Computed values

Q: What does rSCAN give for InB3P4 [P-43m, cubic]?
A: The formation energy referenced to the F-43m phases of InP and BP is 458.2 meV per atom.